We ran DFT-PBEsol on hexagonal SrCaGe (P-62m) (remark: without LO-TO splitting) and found that its highest phonon wavenumber at q = 0 (without LO–TO splitting) is 210 cm-1.
When a neutral Al vacancy in In5AlP5Sb (P3m1) (48-atom cell) is calculated with DFT-PBEsol (remark: doubtful: the moment doesn't fit the electron count, so bands are partly filled on this k-mesh), the total spin moment per cell is 1.254 μB and the highest spin magnetic moment among all atomic sites is 0.278 μB.
When the (11-20) surface of MgBeZnTe3 (P3m1) (8.5 Å film) is calculated with MACE-MPA-0 (machine-learned potential), the surface energy γ is 0.20 J m-2.
We ran DFT (LDA) on monoclinic CuMnBiSe3 (P21/m) (remark: not the ground state) and found that its highest spin magnetic moment among all atomic sites is 4.073 μB.
We ran r2SCAN+rVV10 on monoclinic Mn16SiGe (C2/m) and found that its V/N is 10.6 A^3/atom.
We ran DFT-PBEsol on Ti_Co in B2 CoFe (site fraction 1/16) (remark: doubtful) and found that its DOS near EF (about ±0.4 eV) is 0.902 states/eV per atom, its spin polarization near EF is -60.15 %, its total spin moment per cell is 66.93 μB and its highest spin magnetic moment among all atomic sites is 2.689 μB.
When orthorhombic NiB (Pnma) is calculated with DFT-PBEsol, the DOS near EF (about ±0.2 eV) is 0.400 states/eV per atom.
We ran hybrid DFT (HSE06) on a tetragonal Zr3Fe(110) slab (P4/mmm) (d_slab = 9.0 Å) and found that its calculated band gap Eg is 0.00 eV.